Calculated properties

Sc3Co7B2 (P63/mmc) by r2SCAN -> ΔE_f -0.34 eV/atom